Computed values

compound, case, method, remark, "log10 of the fractional coverage of physisorbed or chemisorbed intact molecules in equilibrium with the gas at 400 °C, not counting reactions"
"methyl-terminated amorphous SiO2 with residual OH (2.8 Si-CH3 and 1.4 OH per nm²), a model of SiOCH", "TiBr4 adsorbed on a full inhibitor layer of (dimethylamino)trimethylsilane (bound by SiMe3(NMe2) + H* → SiC3H9* + C2H7N; 0.7 per nm²), A = 1.45 nm², P = 10 Pa", transition-state theory on rev-vdW-DF2//r2SCAN+rVV10, not checked against measurements; one patch of a glass that a learned potential made; the slab may have a lower form; with estimated vibrations, -10.4